Calculated properties

Pt4GeSi (C2/m)
functional: r2SCAN meta-GGA
remark: doubtful: it includes the strain energy of another functional's geometry
formation enthalpy: -0.60 eV per atom

In5GaSe5S (P3m1)
functional: PBEsol+D3
formation enthalpy: -0.52 eV per atom

Ca3Al (Fm-3m)
functional: revTPSS
formation enthalpy: -0.03 eV per atom

NaLiTa2O6 (R32)
functional: DFT (PBEsol)
formation enthalpy: -2.72 eV per atom

SnO2 (I4/mmm)
functional: LAK
remark: doubtful: it includes the strain energy of another functional's geometry
formation enthalpy: -1.51 eV per atom
experiment: SnO2 (cassiterite, P42/mnm): formation enthalpy -581 kJ/mol (298 K)

AuBiO2 (P3m1)
functional: DFT-LDA
remark: doubtful: it includes the strain energy of another functional's geometry
formation enthalpy: -0.48 eV per atom

HfVSiGe (Cm)
functional: DFT (PBEsol)
formation enthalpy: -0.34 eV per atom

GeCTe4 (Cc)
functional: DFT (PBE)
formation enthalpy: 0.47 eV per atom

pyrophanite (MnTiO3)
functional: r2SCAN meta-GGA
formation enthalpy: -2.88 eV per atom
experiment: formation enthalpy -1350.7 kJ/mol (pyrophanite, 298 K)

Pb2ZrTiO6 (P4/mmm)
functional: DFT (PBEsol)
formation enthalpy: -2.41 eV per atom

Sn5SSeTe3 (I4mm)
functional: DFT (PBE)
formation enthalpy: -0.31 eV per atom

Sc2Ta2Al3 (P6/mmm)
functional: DFT (PBEsol)
formation enthalpy: -0.33 eV per atom

NbWCo6 (P-6m2)
functional: r2SCAN meta-GGA
remark: doubtful: it includes the strain energy of another functional's geometry
formation enthalpy: 0.03 eV per atom

MgZnSn2O6 (R3)
functional: SevenNet-l3i5 (machine-learned potential)
formation enthalpy: -1.80 eV per atom

IrCo2NiAl4 (Pmm2)
functional: DFT-LDA
remark: doubtful: it includes the strain energy of another functional's geometry
formation enthalpy: -0.74 eV per atom

Fe3GaO (Pm-3m)
functional: DFT (PBEsol)
formation enthalpy: -0.31 eV per atom

MgCdZn4O6 (Cm)
functional: r2SCAN meta-GGA
formation enthalpy: -1.75 eV per atom

PbSiC2 (R3m)
functional: DFT (PBEsol)
formation enthalpy: 0.81 eV per atom

Mg5STe4 (R3m)
functional: SevenNet-l3i5 (machine-learned potential)
formation enthalpy: -0.95 eV per atom

BiSbSTe2, sheet
functional: DFT-LDA
formation enthalpy: -0.16 eV per atom

Ca2SiCO6 (R32)
functional: DFT (PBE)
formation enthalpy: -2.50 eV per atom

HfCoSi4 (Amm2)
functional: DFT (PBEsol)
formation enthalpy: -0.37 eV per atom

HfV (P-6m2)
functional: DFT (PBEsol)
formation enthalpy: 0.39 eV per atom

HfTiS4 (I-4m2)
functional: DFT (PBEsol)
remark: doubtful: it includes the strain energy of another functional's geometry
formation enthalpy: -1.31 eV per atom

V4GeSn3 (Cm)
functional: r2SCAN+rVV10
formation enthalpy: 0.31 eV per atom

Mg2Zn3O5 (R3m)
functional: SevenNet-0 (machine-learned potential)
formation enthalpy: -1.94 eV per atom

Ca2Fe2Ge (C2)
functional: DFT (PBE)
formation enthalpy: 0.02 eV per atom

Cs2NaAgF6 (Fm-3m)
functional: PET-MAD-S 1.6 (machine-learned potential)
formation enthalpy: -2.33 eV per atom

CdHgZnTe3 (P3m1)
functional: PBE+D3(BJ)
formation enthalpy: -0.21 eV per atom

Bi2FeAlO6 (R3)
functional: rSCAN
remark: doubtful: it includes the strain energy of another functional's geometry
formation enthalpy: -1.92 eV per atom

InGaS2 (P-3m1)
functional: PET-OMAD-S+D3(BJ) (machine-learned potential)
formation enthalpy: -0.63 eV per atom

K2AgSbS4 (Fddd)
functional: PET-MAD-S 1.6 (machine-learned potential)
formation enthalpy: -0.77 eV per atom